DFT results

amorphous SiO2 with 4.1 OH per nm², reaction O-[C3H9Si]* + AlMe3 → O-AlMe2* + [C3H9Si]Me (AlMe3 = trimethylaluminium) at a full inhibitor layer of (dimethylamino)trimethylsilane (bound by SiMe3(NMe2) + H* → SiC3H9* + C2H7N; 2.8 per nm²), 1.45 nm² cell, gas at 10 Pa by transition-state theory on r2SCAN+rVV10 (remark: not checked against measurements; one patch of a glass that a learned potential made; the slab has a lower form; with estimated vibrations) → log10(ν / s⁻¹) of the reaction out of the adsorbed state at 250 °C 8.3, log10[k(250 °C)/s⁻¹] for the adsorbed precursor state reacting -8.1
4H-SiC (space group P6₃mc) in which Sn replaces 2.08% of the Si atoms (1.0×10²¹ cm⁻³), ordered array of neutral impurities on hexagonal (h) sites, 4 nearest-neighbor C, pure host's r2SCAN lattice, local symmetry 3m, spin-orbit coupling neglected by LAK on r2SCAN geometries (remark: not checked against measurements; another form is close in energy, and other methods may prefer it) → host-band free-carrier density normalised to the dopant density 0.00
the reaction HCOOH* → HCO* + OH* on Ru(0001) precovered with 1.9 (EtCp) per nm², 1.59 nm² cell by harmonic transition-state theory on rev-vdW-DF2 (remark: this method missed its lab check on clean surfaces' barriers; any barrier to entering the layer is left out) → log₁₀ of the reaction probability per gas-surface collision at 300 °C, without blocking by the layer -0.3
I in place of one Si atom in the top plane of the Si-terminated ZrSi2(021) surface, axes c < a < b, I relaxes off the site by r2SCAN+rVV10 on rescaled rev-vdW-DF2 geometries (remark: the same calculation in rev-vdW-DF2 missed its lab check on pure metals) → incorporation energy of I in place of Si (I supplied by gaseous HI minus ½ H2, displaced atom going to crystalline Si) -2.16 eV, segregation energy ΔE_seg referenced to a like site 5.6 Å beneath the surface (negative values favour this site) -5.30 eV
substitutional nitrogen impurity (N_O) in amorphous In-Ga-Zn-O of composition In:Ga:Zn = 1:2:1, charge -1, as a nitride ion, with N bonded to Ga at 1.89 Å, Ga at 1.94 Å, Ga at 2.10 Å, In at 2.26 Å by r²SCAN (remark: a learned potential made the glass) → harmonic wavenumber of the highest localised defect vibration (host immobilised) 655 cm-1, Bader effective charge of that N -1.58 e
the reaction SiHCl2* → SiHCl* + Cl* on Mo/Si-terminated tetragonal MoSi2(110) by harmonic transition-state theory on r2SCAN+rVV10//rev-vdW-DF2 (remark: the same calculation in rev-vdW-DF2 missed its lab check on barriers) → log₁₀ of the forward rate constant k_f (s⁻¹) at 200 °C 12.3, log₁₀ of the forward rate constant k_f (s⁻¹) at 300 °C 12.5, log₁₀ of the forward rate constant k_f (s⁻¹) at 400 °C 12.6, base-10 logarithm of the per-site reverse rate constant in s⁻¹ at 300 °C and unit coverages 7.8
dissociation of adsorbed CH3CCHCCH3 into CH3CCHCCH2* and H* on Al-terminated RuAl(100) by r2SCAN+rVV10//rev-vdW-DF2 (remark: the same calculation in rev-vdW-DF2 missed its lab check) → E_a from the adsorbed reactant 1.39 eV
amorphous form of InGaZnO4, Zn atom (bonded to 4 O; 3.57 Å from the defect) at an O vacancy holding one H (charge +1; as H on metal; the missing O was bonded to 1 Ga and 2 Zn; nearest metals Zn at 1.8 Å, Zn at 2.6 Å, Ga at 3.5 Å, Zn at 3.6 Å and Zn at 3.6 Å) by LAK on r2SCAN geometries (remark: such values missed their lab check; a learned potential made the glass; includes a lasting rearrangement of the glass; the sign means little, as η is near 1) → ⁶⁷Zn NQCC (C_Q) -42.7 MHz